{"formula": "Ga4As3P", "sg": "Cm", "xc": "r2SCAN meta-GGA", "K_0 [GPa]": 76}
{"formula": "Nb2MoO8", "sg": "P1", "xc": "SevenNet-l3i5 (machine-learned potential)", "K_0 [GPa]": 120}
{"formula": "V3Cr", "sg": "Immm", "xc": "MACE-MPA-0 (machine-learned potential)", "K_0 [GPa]": 220}
{"formula": "AlIn3P3As", "sg": "Pm", "xc": "r2SCAN meta-GGA", "K_0 [GPa]": 70}
{"formula": "W7Cu", "sg": "C2/m", "xc": "DFT (PBEsol)", "K_0 [GPa]": 299}
{"formula": "In3GaAlSb5", "sg": "Imm2", "xc": "PET-OMAD-S (machine-learned potential)", "K_0 [GPa]": 46}
{"formula": "GaAlS2Se", "sg": "Cm", "xc": "rVV10", "K_0 [GPa]": 36}
{"formula": "Cs2RbRhCl6", "sg": "Fm-3m", "xc": "DFT (PBEsol)", "K_0 [GPa]": 21}
{"formula": "GeSnO3", "sg": "R-3", "xc": "DFT (PBEsol)", "K_0 [GPa]": 34}
{"formula": "AuAlS2", "sg": "C2", "xc": "DFT (PBEsol)", "K_0 [GPa]": 33}
{"formula": "V2CSn MAX phase", "xc": "SevenNet-l3i5 (machine-learned potential)", "K_0 [GPa]": 157}
{"formula": "scheelite-type AgIO4", "xc": "DFT (PBEsol)", "K_0 [GPa]": 59}
{"formula": "Sc3Al2GaN6", "sg": "P3m1", "xc": "DFT (PBEsol)", "K_0 [GPa]": 161}
{"formula": "SrAl3Si", "sg": "I4mm", "xc": "PET-MAD-S 1.6 (machine-learned potential)", "K_0 [GPa]": 62}
{"formula": "Ca3MgPAsI2", "sg": "Pm", "xc": "PET-MAD-S 1.6+D3(BJ) (machine-learned potential)", "K_0 [GPa]": 33}
{"formula": "Hf2W3", "sg": "R-3m", "xc": "DFT (PBEsol)", "K_0 [GPa]": 211}